Task: estimate the PBE+D2 result for Al3P2As in Imm2.
Answer: hole effective mass (harmonic mean over directions) 0.313 m₀

Q: What does optB88-vdW give for HfTiO4 in Pmn21 (at 10 GPa)?
A: The hole effective mass (harmonic mean over directions) is 1.924 m₀.